Computed values

Q: What does r2SCAN+SOC + Boltzmann transport with a constant mean free path give for AlB2-type LuB$_{2}$ (r2SCAN-relaxed structure) (remark: not checked against measurements)?
A: The three-axis average of the transverse orbital MR at a field-mean free path product of 100 T nm is 0.31 %, the three-axis average of the transverse orbital MR at a field-mean free path product of 1000 T nm is 18 %, the longitudinal orbital MR ratio [ρ(B) − ρ(0)]/ρ(0) at Bℓ = 100 T nm, three-axis mean is 0.10 % and the longitudinal orbital MR ratio [ρ(B) − ρ(0)]/ρ(0) at Bℓ = 1000 T nm, three-axis mean is 6.4 %.

Task: estimate the RPBE on PBEsol geometries result for the 1/2⟨110⟩ dislocation of edge character in Rh (Fm$\bar{3}$m, cubic) (dislocation with b = 1/2⟨110⟩ lying along ⟨112⟩ in the (111) slip plane, periodic dipole model, 24 Å between cores) (remark: not checked against measurements).
Answer: total dislocation energy per unit length, core plus elastic 1.349 eV/Å

Q: What does GGA-PBEsol give for Ni-for-Si substitution at the (110) twin interface in MnP-type NiSi (boundary-plane supercell of 0.68 nm² containing one antisite atom) (remark: not checked against measurements; the fracture surfaces are metastable)?
A: The segregation energy at the free surface minus that at the interface per antisite atom (both negative if bound), for the most stable site on either fracture surface is 0.27 eV.

Task: estimate the HSE06 hybrid DFT result for Al$_{Hf}$ in HfO$_{2}$ (Pca2$_{1}$, orthorhombic) (charge 0, spin 1/2, about C1 symmetry, nucleus: Hf with 7 O at 2.04 to 2.27 Å, 3.69 Å from the atom with the most spin) (remark: a lower, rearranged state exists; the electron may be partly the host's own).
Answer: ∫(ρ↑ − ρ↓) dV over the atom's Voronoi cell -0.001 electrons and d-orbital spin population in the atom's PAW sphere -0.001 electrons

Q: What does rev-vdW-DF2 on r2SCAN+rVV10 geometries give for one In atom on an unsupported 1H-MoS$_{2}$ monolayer in which a single Mo is replaced with Nb (remark: the same calculation in r2SCAN+rVV10 missed its lab check)?
A: The adsorption energy at the most stable site, relative to the isolated atom (positive = bound) is 3.18 eV, the saddle-point energy for permeation relative to the free atom is 4.93 eV, the energy change from an adatom on the pristine sheet to the most stable site is -1.91 eV and the E$_{TS}$ for penetration vs. adatom on the pristine sheet is 6.20 eV.

Task: estimate the r2SCAN+rVV10 result for the band of the bend of NH bonded to two Si (2 modes per cell) at the reacting site before the step N-H* + Si(nPr)Cl3 → N-Si(nPr)Cl2* + HCl on (0001) face of beta-Si$_{3}$N$_{4}$ carrying 6.0 NH$_{2}$ sites and 6.0 NH sites per nm² (cell covering 1.5 square nanometres) (remark: such values missed their lab check in r2SCAN+rVV10).
Answer: intensity-weighted ⟨ν̃_harm⟩ 1211 cm⁻¹ and harmonic frequency of the deuterated isotopologue (D replacing H) 1016 cm⁻¹

Task: estimate the r2SCAN meta-GGA result for a Zn atom (neighbours O at 1.98, 2.00, 2.03 and 2.06 Å; nearest metal Zn at 2.81 Å; 2.42 Å from the defect) at interstitial H (charge +1; as a hydroxyl; nearest metals Zn at 2.4 Å, Zn at 2.4 Å, Zn at 2.4 Å, In at 2.5 Å and In at 2.7 Å) in a-In-Zn-O (cation ratio In:Zn = 1:3) (remark: such values missed their lab check; a learned potential made the glass).
Answer: ⁶⁷Zn NMR quadrupolar coupling parameter C_Q 21.0 MHz and electric field gradient asymmetry parameter 0.02

Task: estimate the PBE0-D3(BJ) result for gaseous ZnEt2(py) (py: pyridine).
Answer: dipole moment of the molecule, μ 4.87 D, HOMO energy, E$_{HOMO}$ -5.86 eV, computed ΔE$_{HOMO}$-LUMO 4.31 eV, zero-point vibrational energy (ZPVE) 575.6 kJ mol⁻¹, standard molar entropy at 298 K 492 J/(mol K) and harmonic ν̃ of the most intense IR band 3011 cm⁻¹

Q: What does r2SCAN meta-GGA give for Si:Bi (Fd-3m, [Bi] = 3.9×10²⁰ cm⁻³, 0.781% of Si sites) (regularly spaced neutral dopants, constrained to the pristine r2SCAN cell, no SO coupling) (remark: the same calculation in HSE06 missed its lab check)?
A: The optical effective mass m*$_{opt}$ from rigidly filling the undoped host's conduction band with as many electrons is 0.337 m0 and the unscreened plasma energy of the undoped host in the rigid-band approximation at the same electron concentration is 1.26 eV.

Q: What does PBE0-D3(BJ) on r2SCAN+rVV10 geometries give for the reaction Si-N + NH3 → Si-NH2 + H-N of one molecule with one Si-N bond in H-containing amorphous SiBCN (8 at.% H, simulated as Si$_{28}$B$_{24}$N$_{54}$C$_{8}$H$_{10}$) (one bond selected for low TS and product energies, r = 1.84 Å, CN(attacked Si) = 4 N, CN(leaving N) = 3 Si, angles to the bond at the leaving atom 108° and 129°) (remark: the glass is a bond-switching model; this glass's gap and easiest reactions may be those of defects)?
A: The computed zone-center band gap of the bare supercell before adding the molecule is 4.30 eV, the computed Γ-point electronic gap of the cell in the initial state (molecule in place, not yet reacted) is 4.39 eV, the computed supercell bandgap at the Γ point in the transition state is 4.32 eV and the computed supercell band gap at Γ in the product state is 4.41 eV.

Task: estimate the r2SCAN (VASP) result for S solute atom at an P lattice site, coherent TB on (111), in GaP (F$\bar{4}$3m, cubic) (rotational twin, defect charge q = +1) (remark: not checked against measurements; uncertain by about 0.005 eV from the potential step across the fault).
Answer: dopant segregation energy at the site closest to the fault plane, taken from the side of the polar fault with the lower dopant energy, negative values meaning segregation is favored -0.020 eV

Task: estimate the DD-RSH-CAM result for C on Nb's site in ferroelectric LiNbO3 (R3c) (remark: this method missed its lab check).
Answer: highest stable charge state 3 e and lowest charge state that is stable -1 e

Task: estimate the r2SCAN+rVV10//rev-vdW-DF2 result for the reaction CN* → C* + N* on Si-terminated Mo$_{5}$Si$_{3}$(110) (remark: not checked against measurements).
Answer: reaction energy with each species adsorbed separately 0.00 eV

Task: estimate the LAK on r2SCAN geometries result for a Ga atom (bonded to 4 O; 3.28 Å from the defect) at an O vacancy holding two H (charge 0; as two H on metals; the missing O was bonded to 2 In and 1 Zn; nearest metals In at 2.0 Å, Zn at 2.3 Å, In at 2.4 Å, Ga at 2.8 Å and Ga at 3.4 Å) in a-InGaZnO (In:Ga:Zn = 3:2:1) (remark: such values missed their lab check; a learned potential made the glass; the sign means little, as η is near 1).
Answer: NQCC C_Q for Ga-71 10.5 MHz

Task: estimate the transition-state theory on optB88-vdW//r2SCAN+rVV10 (no better than guessing on published processes) result for the initial uptake of tricarbonyl(2,3-dimethylbutadiene)ruthenium after the inhibitor acetic acid (100 Pa; a layer with a one-molecule gap in each cell wherever it stays) on clean Ru(0001) vs. a-Si$_{3}$N$_{4}$ bearing 4.3 NH$_{2}$/nm² and 4.3 NH/nm² (at 10 Pa precursor) (remark: r2SCAN+rVV10 missed its lab check on sticking probabilities; first steps on ideal surfaces, not a film's selectivity; one patch of a glass that a learned potential made; the slab has a lower form; this approach missed its lab check on selectivity; uptake on Ru(0001) is rough; uptake on Si3N4 is rough).
Answer: log10 uptake rate on Ru(0001) minus log10 uptake rate on Si$_{3}$N$_{4}$ at 150 °C -8.9, log10 uptake rate on Ru(0001) minus log10 uptake rate on Si$_{3}$N$_{4}$ at 250 °C -7.7 and log10 uptake rate on Ru(0001) minus log10 uptake rate on Si$_{3}$N$_{4}$ at 350 °C -6.8

Task: estimate the HSE06 ΔSCF on r2SCAN+rVV10 geometries result for a C atom (in C8H21HfO4; bonded to 2 H, O and C; C-O 1.45 Å, C-C 1.51 Å) of reacted Hf(OEt)4 (turned into C8H21HfO4 (with H from the slab, on O)) on α-cristobalite SiO$_{2}$(101) surface with 4.9 single silanol groups per nm² (adsorbed at a surface density of 0.61 × 10¹⁴ per cm²) (remark: not checked against measurements; other products may be lower).
Answer: core-level C 1s binding-energy shift (relative to C bonded to 2 H, O and C in gaseous Hf(OEt)4) 0.23 eV

Task: estimate the r2SCAN+rVV10 result for the polar o-phase of ZrO$_{2}$ (Pca2_1) with Ge substituting 6.25% of the cations and 1.56% of the O sites left vacant without charge compensation (at zero stress, single quasirandom Zr$_{30}$Ge$_{2}$O$_{63}$ supercell without domain walls, tensor axes: 1 long axis, 3 along P (P = 0 in fluorite)) (remark: not checked against measurements).
Answer: piezoelectric tensor element e33 -1.82 C/m2, piezoelectric tensor element e31 -1.74 C/m2, piezoelectric tensor element e32 -1.94 C/m2, piezoelectric tensor element e15 -0.52 C/m2 and piezoelectric tensor element e24 0.83 C/m2

Q: What does B2GP-PLYP-D3(BJ)//ωB97X-D3(BJ) give for dissociative ionization of gas-phase CrOF by electron impact to give CrO⁺ + F + 2e⁻ (remark: not checked against measurements; spin-contaminated)?
A: The thermochemical threshold E$_{th}$(0 K) is 13.96 eV.

Q: What does transition-state theory on r2SCAN+rVV10 give for the reaction [C8H17S]* + MoO2Cl2 → Cl* + [C8H17S]MoO2Cl at a full inhibitor layer of 1-octanethiol (bound by OctSH + OH* → C8H17S* + H2O; 4.5 per nm²) on amorphous Al$_{2}$O$_{3}$ with 7.2×10¹⁴ OH/cm² (in-plane cell area 1.11 nm², pressure of the gas 10 Pa) (remark: not checked against measurements; from a constrained structure, not a true saddle; one patch of a glass that a learned potential made; the slab has a lower form; the top may be a constrained point on the way into the layer; with estimated vibrations)?
A: The log10 of the net rate per site in s⁻¹ at 250 °C, ignoring competing reactions is -1.2, the log10 of the net rate per site in s⁻¹ at 400 °C, ignoring competing reactions is -1.1 and the log10 of the net rate per site in s⁻¹ at 550 °C, ignoring competing reactions is -0.9.

Task: estimate the rev-vdW-DF2 on r2SCAN+rVV10 geometries result for the reaction Si-N + H2O → Si-OH + H-N of one molecule with one Si-N bond in hydrogenated amorphous silicon carbonitride (SiCN:H) with 21% H (modelled as Si46N32C26H28) (at one 1.84 Å bond picked for a low transition state, with the attacked Si bonded to 1 N and 3 C, and the leaving N to 3 Si at angles of 84° and 132° to the bond) (remark: barely checked against measurements; the glass is a bond-switching model; this glass's gap and easiest reactions may be those of defects; probably about 0.2 eV too low, to judge by coupled cluster on molecules).
Answer: transition state energy E$_{TS}$ (referenced to the free gas and pristine glass) 0.15 eV and energy barrier relative to the most stable pre-reaction complex at the bond 0.54 eV

Task: estimate the rev-vdW-DF2 result for an adatom of Ti on free-standing monolayer 2H-WSe2 (remark: the same atoms are lower as another defect; such values missed their lab check).
Answer: (0/+) defect level above the top of the valence band 0.74 eV, (0/+) defect level below the bottom of the conduction band 0.86 eV, ε(+1/0) vs. vacuum -4.58 eV, (-/0) defect level above the top of the valence band 1.69 eV, (-/0) defect level below the bottom of the conduction band -0.09 eV and ε(0/-1) vs. vacuum -3.62 eV

Q: What does ωB97M(2)//PBE0-D3(BJ) give for the gas-phase reaction GeH3(OiPr) → GeH3(OH) + propene (remark: not checked against measurements)?
A: The ΔH‡ (298 K), one step is 255.9 kJ mol⁻¹.

Task: estimate the r2SCAN meta-GGA result for a Ga atom (bonded to 4 O; 3.20 Å from the defect) at an O vacancy holding one H (charge +1; as H on metal; the missing O was bonded to 2 Ga and 1 Zn; nearest metals Ga at 2.0 Å, Ga at 2.0 Å, Zn at 2.9 Å, Ga at 3.2 Å and Ga at 3.3 Å) in amorphous In-Ga-Zn oxide (In:Ga:Zn = 1:3:2) (remark: such values missed their lab check; a learned potential made the glass).
Answer: NQCC C_Q for Ga-71 20.7 MHz and electric field gradient asymmetry parameter 0.75

Task: estimate the r2SCAN+rVV10 result for an unsupported 2-cation-layer (111) slab cleaved from ferroelectric o-ZrO$_{2}$ (Pca21) (polar axis [001], positive face: F⁻ added, negative face: O → F, 1 each per 46 Å²) (remark: not checked against measurements).
Answer: polar displacement in the middle of the film as a fraction of the bulk value, along the bulk displacement direction 85 %, magnitude of the in-plane cation–anion polar displacement at the film center 0.185 Å and out-of-plane cation displacement relative to the anions at the slab centre (towards the positive face) 0.170 Å

Task: estimate the ωB97M-V//ωB97X-D3(BJ) result for the gas-phase dissociative electron attachment e⁻ + CoFCl → CoCl + F⁻ (remark: not checked against measurements).
Answer: thermochemical threshold E$_{th}$(0 K) 1.63 eV

Q: What does rev-vdW-DF2//r2SCAN+rVV10 give for the reaction Ge2H6(g) → GeH3* + GeH3* (dissociative adsorption; GeH3 goes to the Si atom and GeH3 to the Ge atom) at two bonded surface atoms (bare Si and bare Ge) on H-covered Si(110) surface, apart from the reacting sites (cell cross-section 1.25 nm² parallel to the surface) (remark: not checked against measurements)?
A: The adsorption energy before reaction (negative if bound) is -0.48 eV and the best-site reaction energy, separated reactants to product (best of the sites found) is -1.98 eV.

Q: What does ωB97X-D3(BJ) give for gaseous Nb(OMe)⁻ (quartet, anion of: methoxoniobium)?
A: The zero point energy (ZPE) is 1.099 eV, the lowest harmonic wavenumber ν̃_min is 98 cm⁻¹ and the maximum harmonic wavenumber ν̃_max is 3026 cm⁻¹.

Q: What does rev-vdW-DF2 give for the reaction Mo(C2H4)Cl3* → MoCl3* + C2H4* on Mo(110) (remark: this method missed its lab check; further bonds break past the saddle)?
A: The activation energy (E$_{a}$) relative to the adsorbed reactant state is 0.61 eV.

Q: What does ωB97X-D3(BJ) give for gaseous Ti(OMe)3⁻ (singlet, anion of: trimethoxotitanium) (remark: more diffuse functions might bind the anion more)?
A: The stockholder (Hirshfeld) charge on Ti is 0.10 e and the Hirshfeld charge per OMe ligand is -0.37 e.

Q: What does DD-RSH-CAM give for interstitial Ta in alpha-quartz GeO2 (P3121) (remark: this charge state isn't settled)?
A: The nearest-neighbor Ta-O distance (charge state +5) is 1.78 Å, the nearest-neighbor Ta-O distance (charge state +3) is 1.78 Å and the nearest-neighbor Ta-O distance (charge state +1) is 1.80 Å.

Task: estimate the HSE06 hybrid DFT result for Ir$_{Ga}$ in GaAs (remark: spin-orbit coupling matters here, and is left out; less sure for a partly filled d or f shell).
Answer: (0/+) defect level above the top of the valence band 0.48 eV, (0/+) defect level below the bottom of the conduction band 0.88 eV, (-/0) defect level above the top of the valence band 0.99 eV and (-/0) defect level below the bottom of the conduction band 0.36 eV

Q: What does r2SCAN-D4//ωB97X-D3(BJ) give for the reaction NbCl$_{5}$(CO)(g) + e⁻ → NbCl$_{4}$(CO)(g) + Cl⁻(g) (remark: not checked against measurements)?
A: The thermochemical threshold E$_{th}$(0 K) is -0.56 eV.